Computed values

| formula | system | functional | remark | result |
|---|---|---|---|---|
| otherwise H-saturated Si(001)(2×1) | reaction SiHCl3(g) → SiHCl2* + Cl* (dissociative adsorption; SiHCl2 goes to the Ge atom and Cl to the Si atom) at neighbouring atoms of two dimers in one row (bare Si and bare Ge), 2.36 nm² cell | r²SCAN+rVV10 | this method missed its lab check on barriers | activation barrier (from the adsorbed state) 0.27 eV; transition-state energy (relative to the separated reactants) -0.13 eV; reverse barrier 2.18 eV; overall barrier (largest rise from any state to a later one) 0.27 eV |
| (2×1) Si(100) with Cl on every dimer atom, one each | etch step (*Ge)2(*GeCl)SiCl + HCl(g) → (*Ge)2SiCl2 + *GeHCl (HCl breaking the Si-Ge dimer bond; Ge in place of three of the site's Si neighbours), 1.18 nm² cell | r²SCAN+rVV10 | this method missed its lab check on barriers | activation barrier (from the adsorbed state) 1.72 eV; transition-state energy (relative to the separated reactants) 1.54 eV; reverse barrier 1.48 eV |
| Ge(100)-(2×1), with one H on each dimer atom | etch step (*Ge)2(*GeH)GeH + NH3(g) → (*Ge)(*GeH)GeH(NH2) + *GeH (NH3 breaking the Ge-Ge back bond), 1.28 nm² cell | HSE06-D3(BJ)//r²SCAN+rVV10 with a ωB97M-V cluster correction | r2SCAN+rVV10 missed its lab check on barriers | activation barrier (from the adsorbed state) 1.91 eV; transition-state energy (relative to the separated reactants) 1.62 eV; reverse barrier 0.66 eV; overall barrier (largest rise from any state to a later one) 1.91 eV |
| amorphous MoO₃ slab with a surface OH density of 4.1 per nm², modeling the native oxide on molybdenum | reaction SiMe3(NMe2) → SiMe3* + NMe2* (SiMe3(NMe2) = (dimethylamino)trimethylsilane), 1.46 nm² cell | optB88-vdW//r²SCAN+rVV10 | r2SCAN+rVV10 missed its lab check on barriers; a lower, reacted state exists; an electron probably moves on adsorption; one patch of a glass that a learned potential made; the adsorbed molecule is an ion | activation barrier (from the adsorbed state) 1.23 eV |
| amorphous Si₃N₄ substrate covered with NH₂ at 4.3 per nm² and NH at 4.3 per nm² | etch step (*N)3Si(NH2) + HF(g) → (*N)3SiF + NH3(g) (HF replacing NH2), at the Si that starts bonded to N at 1.72, N at 1.75, N at 1.77 and N at 1.77 Å, whose 1.72 Å bond breaks, 1.16 nm² cell | rev-vdW-DF2//r²SCAN+rVV10 | r2SCAN+rVV10 missed its lab check on barriers; its edge-sharing tetrahedra may be unusually reactive; one patch of a glass that a learned potential made; one site of one small amorphous model; the surface is metastable, as it has a lower form | activation barrier (from the adsorbed state) 0.97 eV; transition-state energy (relative to the separated reactants) 0.00 eV; reverse barrier (from the adsorbed products) 1.33 eV |
| methylated amorphous SiO₂ with 2.8 Si-CH₃/nm² and 1.4 OH/nm² (model of SiOCH) | reaction O-H* + Ge2H6 → O-GeH3* + GeH4, 1.45 nm² cell | r²SCAN+rVV10 | this method missed its lab check on barriers; one patch of a glass that a learned potential made; the slab may have a lower form | activation barrier (from the adsorbed state) 2.12 eV; transition-state energy (relative to the separated reactants) 1.70 eV |
| W(110) with 5.3 Cl per nm² on its terrace | etch step *WCl4 + *Cl → WCl5(g) (the W is an adatom, and takes Cl from the terrace), 1.13 nm² cell | RPBE//r²SCAN+rVV10 | not checked against measurements; a higher saddle may lie on the way | activation barrier 0.46 eV; reverse barrier (from the adsorbed products) 0.19 eV |
| organosilica glass (SiCOH) with equimolar CH3 and Si (model composition Si₂₂C₂₂O₃₃H₆₆) | reaction Si-CH3 + NH3 → Si-NH2 + CH4 of one molecule with one Si-CH3 bond, at one 1.84 Å bond picked as typical, with the attacked Si bonded to 3 O and 1 C, and the leaving C to 3 H and 1 Si at angles of 109°, 111° and 113° to the bond | rev-vdW-DF2 on r²SCAN+rVV10 geometries | barely checked against measurements; the glass is a bond-switching model; other bonds change too; probably about 0.2 eV too low, to judge by coupled cluster on molecules; includes the molecule's move from another atom, where it may react more easily | activation barrier (from the molecule's lowest state beside the bond) 1.80 eV |